formula, symmetry, case, functional, remark, principal ²⁷Al hyperfine value (smallest in size) [MHz], principal ²⁷Al hyperfine value (middle in size) [MHz], principal ²⁷Al hyperfine value (largest in size) [MHz]
wurtzite AlN, -, "V_N, charge 0, spin 1/2, about Cs symmetry, nucleus: Al with 3 N at 1.89 to 1.93 Å, 3.12 Å from the atom with the most spin, mean of 3 alike", DFT-HSE06, the isotropic part lacks core polarization, 149, 150, 191
alpha-Al2O3, R-3c, "N on O's site next to a vacancy of O, charge 0, spin 1/2, about C1 symmetry, nucleus: Al with 5 O at 1.85 to 1.94 Å, with the most spin", DFT-HSE06, the isotropic part lacks core polarization, 194, 195, 243